Calculated properties

Formula & Symmetry & Theory & Remark & ΔH_mix relative to CoPd2Sb8 (P-1) and CoPd2Ge8 (P-1) [meV/atom] \\
\hline
triclinic CoGe5Pd2Sb3 & No. 1 & PBEsol & doubtful: the cell and its end members may not have kept one structure & 38.30 \\
triclinic CoGe7Pd2Sb & No. 1 & HSE06 & doubtful: it includes the strain energy of another functional's geometry & 4.987 \\